At the r2SCAN meta-GGA level, Mg2MnTiN4 [P2/m] shows a mean Bader basin volume (Mg) of 4.5 Å³, a mean Bader basin volume (Mn) of 7.4 Å³, a mean Bader basin volume (Ti) of 7.0 Å³ and a mean Bader basin volume (N) of 13.0 Å³.